When the band of the O-H stretch of hydrogen-bonded OH bonded to Hf (one mode per cell) at the reacting site after the step O-Hf(C5H5)2Cl* + H2O → O-Hf(C5H5)2(OH)* + HCl (earlier: HfCp2Cl2 binds at O-H and loses Cl as HCl) on hydroxylated α-cristobalite SiO2(101) (single silanols, 4.9 OH/nm²) (1.6 nm² cell) is calculated with GGA-PBEsol (remark: not checked against measurements; another conformer than in r2SCAN+rVV10; the product may have lower forms), the infrared intensity per cell for polarization perpendicular to the surface is 40 km/mol.
When the band of the symmetric Hf-O stretch of O bonded to Hf and Si (mixed with the Si-O stretch of O bonded to Hf and Si; one mode per cell) at the reacting site after the step O-H* + O-HfCl3* → (O)2HfCl2* + HCl (earlier: HfCl4 binds at O-H and loses Cl as HCl) on Si(100)-(2×1), with one OH and one H on each dimer, and every OH on the same side of the row (1.2 nm² cell) is calculated with r2SCAN+rVV10 (remark: not checked against measurements; the product may have lower forms), the infrared intensity per cell for polarization perpendicular to the surface is 0.2 km/mol.